Computed values

At the DFT-PBEsol level, Ruddlesden-Popper Ba2SnO4 (I4/mmm) (+1% uniaxial strain along [001]) shows a calculated electronic band gap of 2.71 eV. At the PBEsol+DMFT level, InNiAu2 (#119) shows a calculated electronic band gap of 0.00 eV. When AlN (hexagonal, P63mc) is measured, the band gap is 6.28 eV (0 K). At the LC-ωPBE level, rock-salt AlN shows a calculated electronic band gap of 11.68 eV. At the r2SCAN+SOC level, Sc2SnS4 (C2/m) shows a calculated electronic band gap of 0.48 eV. At the HISS level, ordered Ba0.5Sr0.5Au2 (#12) shows a calculated electronic band gap of 0.00 eV. At the TM level, LuGdO4 (Cm) shows a calculated electronic band gap of 3.29 eV. At the DFT-HSE06 level, Cu2HgSiS2Se2 (#42) shows a calculated electronic band gap of 1.38 eV. At the SCAN level, GaPdCaSr (#38) shows a calculated electronic band gap of 0.00 eV.